{"formula": "Sc₄Pd₂CuAu", "sg": "R-3m", "xc": "DFT (r2SCAN)", "density of states at the Fermi level with spin-orbit coupling [per eV per atom]": 0.64}
{"formula": "Sc₂ZnSn", "sg": "P4/mmm", "xc": "DFT (r2SCAN)", "density of states at the Fermi level with spin-orbit coupling [per eV per atom]": 0.57}
{"formula": "AgPtO3", "sg": "Fd-3m", "xc": "DFT (r2SCAN)", "density of states at the Fermi level with spin-orbit coupling [per eV per atom]": 0.52}
{"formula": "CuAu2Zn8", "sg": "C2/m", "xc": "DFT (r2SCAN)", "density of states at the Fermi level with spin-orbit coupling [per eV per atom]": 0.25}
{"formula": "Ni₄Ir", "sg": "I4/m", "xc": "DFT (r2SCAN)", "density of states at the Fermi level with spin-orbit coupling [per eV per atom]": 1.22, "E_coh with spin-orbit coupling [eV/atom]": 4.93}
{"formula": "Nb2RhIr5", "sg": "Pbam", "xc": "DFT (r2SCAN)", "density of states at the Fermi level with spin-orbit coupling [per eV per atom]": 0.33, "E_coh with spin-orbit coupling [eV/atom]": 6.90}
{"formula": "SrAg6Sn6", "sg": "Immm", "xc": "DFT (r2SCAN)", "density of states at the Fermi level with spin-orbit coupling [per eV per atom]": 0.32}
{"formula": "Rh₂PtGa", "sg": "P4/mmm", "xc": "DFT (r2SCAN)", "density of states at the Fermi level with spin-orbit coupling [per eV per atom]": 0.71}
{"formula": "CuAu₃ZnGa", "sg": "P2₁/m", "xc": "DFT (r2SCAN)", "density of states at the Fermi level with spin-orbit coupling [per eV per atom]": 0.25}
{"formula": "Sc₅Co₂AuIn₂", "sg": "P4/mbm", "xc": "DFT (r2SCAN)", "density of states at the Fermi level with spin-orbit coupling [per eV per atom]": 0.54}
{"formula": "YAgAuZn", "sg": "F-43m", "xc": "DFT (r2SCAN)", "density of states at the Fermi level with spin-orbit coupling [per eV per atom]": 0.51}
{"formula": "La₄Pt₃Te", "sg": "P6₃/mmc", "xc": "DFT (r2SCAN)", "density of states at the Fermi level with spin-orbit coupling [per eV per atom]": 0.18}